DFT results

Within LAK on r2SCAN geometries, an O atom (bonded to 3 Ga; 3.99 Å from the defect) at an O vacancy holding one H (charge -1; as H on metal; the missing O was bonded to 1 In, 2 Ga and 1 Zn; nearest metals Ga at 1.9 Å, Ga at 2.2 Å, In at 2.3 Å, Ga at 2.9 Å and Zn at 3.0 Å) in low-density a-InGaZnO4 model with ρ = 4.75 g·cm⁻³ (remark: such values missed their lab check; a learned potential made the glass; metals trap two of the electrons, and in HSE06 such forms are almost never as stable as charge +1) is found to have a quadrupole coupling C_Q of ¹⁷O of 4.75 MHz.